Simulation summary

Within GGA-PBEsol, monoclinic SiGe [Pm, No. 6] (under uniaxial strain of -3% in the [001] direction) is found to have a ΔE vs. the undeformed cell of 8.619 meV/atom and an axial stress under uniaxial loading (tensile positive) of -4.208 GPa.